monoclinic CuBiO2 [P2_1/m] by rev-vdW-DF2 -> hole effective mass mh* harmonically averaged over directions 1.330 mₑ, modulus of rigidity (Hill average) 20.97 GPa, isotropic Young's modulus in the Voigt–Reuss–Hill (VRH) scheme 55.26 GPa, νH 0.318, polycrystalline longitudinal sound velocity 3.185 km/s
BaSbSe2F [P21/c] by rVV10 (remark: doubtful) -> hole effective mass mh* harmonically averaged over directions 2.677 mₑ
triclinic C6H4F8N2O6 [P-1], at 0.5 gigapascals by rVV10 (remark: doubtful) -> hole effective mass mh* harmonically averaged over directions 6.287 mₑ
monoclinic C2H4As4 [Cc] by r2SCAN+D3(BJ) (remark: doubtful) -> hole effective mass mh* harmonically averaged over directions 1.067 mₑ
C10H12P2O4 [P-1], at 2 GPa by r2SCAN+D3(BJ) -> hole effective mass mh* harmonically averaged over directions 1.705 mₑ
rhombohedral ZnAs2Te [R3m], under biaxial strain of +0.5% in the (0001) plane by DFT (LDA) -> hole effective mass mh* harmonically averaged over directions 0.233 mₑ, energy relative to the unstrained structure 0.406 meV per atom, mean in-plane normal stress in the tension-positive convention 0.523 GPa
rhombohedral CaAsO3 [R-3] by PBEsol+D3(BJ) (remark: doubtful) -> hole effective mass mh* harmonically averaged over directions 1.060 mₑ
hexagonal RbKNaSb [P-6m2] by DFT-PBEsol -> hole effective mass mh* harmonically averaged over directions 0.691 mₑ
monoclinic C24H14N2O2Te2 [P2_1/c] by DFT (LDA) (remark: doubtful) -> hole effective mass mh* harmonically averaged over directions 2.818 mₑ
C10H8N6 [P21] by LAK (remark: doubtful) -> hole effective mass mh* harmonically averaged over directions 8.459 mₑ
LaAlF6 [Fm-3m], -1% uniaxial strain along [110] by hybrid DFT (HSE06) (remark: doubtful) -> hole effective mass mh* harmonically averaged over directions 5.853 mₑ
tetragonal Cs2ReF2I4 [I4/mmm] by DFT (r2SCAN) (remark: doubtful) -> hole effective mass mh* harmonically averaged over directions 3.437 mₑ